Computed values

A Zn atom (neighbours O at 1.99, 2.01 and 2.01 Å; H at 1.65 Å; nearest metal Zn at 2.80 Å; 1.65 Å from the defect) at interstitial H (charge -1; as H on metal; nearest metals Zn at 1.7 Å, In at 2.0 Å, Ga at 2.4 Å, Zn at 3.0 Å and Ga at 3.1 Å) in amorphous InGaZnO4 (cooled at 3 K/ps) was studied in r²SCAN ΔSCF (remark: not checked against measurements; a learned potential made the glass; usually not the lowest form at this charge; without the cell's charged background, about 0.2 eV higher per unit of positive charge), where its core-level Zn 2p binding-energy shift (relative to its element's mean in the defect-free film) equals -0.21 eV. Within r²SCAN ΔSCF on r²SCAN+rVV10 geometries, a surface Hf atom (bonded to 6 O, and to Cl of the adsorbate; 1.5 Å below the adsorbate-free surface's top heavy atom; one of 2 alike) beside reacted Si(nPr)Cl3 (split into C3H7Cl2Si (on Hf and O) and Cl (on Hf)) on surface-hydroxylated m-HfO2(-111) (2.3 OH_t and 2.3 OH_br per nm²) (coverage = 0.76/nm2) (remark: its lab check passed, but had no case like this; other products may be lower; less sure for a transition metal in a compound) is found to have a core-level Hf 4f7/2 binding-energy shift (relative to the substrate's own line) of 0.09 eV, an initial-state part of the Hf 4f7/2 shift (relative to the substrate's own line) of 0.01 eV and a final-state (screening) part of the Hf 4f7/2 shift (relative to the substrate's own line) of 0.08 eV. the reaction Ru(PhEt)(chd)* → Ru(cyclo[C(CHCH3)CHCHCHCHCH])(chd)* + H* on Ru(0001) precovered with 7.5 O per nm² (1.59 nm² cell, PhEt: ethylbenzene, chd: 1,3-cyclohexadiene) was studied in harmonic transition-state theory on optB88-vdW//rev-vdW-DF2 (remark: the same calculation in rev-vdW-DF2 missed its lab check on clean surfaces' barriers; may be too fast, as any rise to the separated fragments isn't counted), where its log10 of the forward rate constant in s⁻¹ (200 °C) equals 8.9, its log10 of the forward rate constant in s⁻¹ (300 °C) equals 9.6 and its log10 of the forward rate constant in s⁻¹ (400 °C) equals 10.0. A C atom (bonded to 3 H and Si; one of 3 alike) of intact adsorbed SiMe3(NEt2) on dehydrated amorphous SiO2 with strained, exposed Si sites and 1.4 free OH/nm² (coverage = 0.69/nm2) was studied in HSE06 ΔSCF on r²SCAN+rVV10 geometries (remark: its lab check passed, but had no case like this; one small patch, and a learned potential made the glass; the surface is metastable, as it has a lower form), where its core-level C 1s binding energy (from the vacuum level of the adsorbate-free surface, calibrated to one measured line) equals 290.60 eV. The reaction SnCl4(g) → SnCl3* + Cl* (dissociative adsorption) at two neighbouring top atoms (bare Si and bare Si) on otherwise H-covered Si(111) (1.15 nm² cell) was studied in HSE06-D3(BJ)//r²SCAN+rVV10 (remark: not checked against measurements), where its reaction energy (from the separated reactants to the product) equals -3.63 eV. Within ωB97X-D3(BJ), gaseous SiCl3I⁻ (doublet, anion of: trichloroiodosilane) is found to have a zero-point energy of 0.137 eV, a lowest harmonic wavenumber of 70 cm-1 and a highest harmonic wavenumber of 500 cm-1.